Formula	Space group	System	Method	Remark	Result
CuSnBi	#186	external pressure of 1 GPa	r²SCAN-L	-	average volume per atom 24.7 Å^3/atom
CaLu₂Ru	#123	-	HSE06	without LO-TO splitting	highest-frequency Γ mode without LO–TO splitting 170 cm⁻¹
GaAl₄N₅	#71	-	HSE06+BSE	-	refractive index at λ = 589 nm from the Bethe–Salpeter equation 2.346
ZrTiPd	P4/nmm	-	MACE-MPA-0 (machine-learned potential)	-	lowest zone-center optical phonon frequency (negative if imaginary) 73.62 cm⁻¹